Calculated properties

Task: estimate the PET-MAD-S 1.6 (machine-learned potential) result for TiSbTe (space group Immm).
Answer: volume 23.5 A^3/atom

Task: estimate the PBEsol result for Ti2HfIr2CoAl2 (space group P-4m2).
Answer: volume 14.6 A^3/atom

Task: estimate the r²SCAN result for Rh8Co (space group I4/mmm) (remark: not the ground state).
Answer: volume 13.5 A^3/atom

Q: What does SevenNet-l3i5 (machine-learned potential) give for Mg3PdIn (space group C2/m)?
A: The volume is 21.1 A^3/atom.

Q: What does HSE06+D3 give for Ca2OCl2 (space group P-3m1)?
A: The volume is 21.4 A^3/atom.

Task: estimate the r²SCAN+rVV10 result for Ni4Cu3Zn (space group I4/mmm).
Answer: volume 10.9 A^3/atom

Q: What does PBEsol give for PbCd3Se2S2 (space group Cm)?
A: The volume is 27.0 A^3/atom.

Task: estimate the r²SCAN+D3(BJ) result for HfZrS3Te (space group Pm).
Answer: volume 25.0 A^3/atom

Q: What does HSE06 give for Sc4CSeS2 (space group Cmmm)?
A: The volume is 16.9 A^3/atom.

Task: estimate the PET-OMAD-S (machine-learned potential) result for Sc2In3GaN6 (space group C2/m).
Answer: volume 11.6 A^3/atom

Q: What does PET-OMat-S (machine-learned potential) give for Co2Pt5Ni3 (space group C2/m)?
A: The volume is 13.4 A^3/atom.

Q: What does PET-MAD-S 1.6 (machine-learned potential) give for Au2Zn3 (space group P-3m1)?
A: The volume is 17.3 A^3/atom.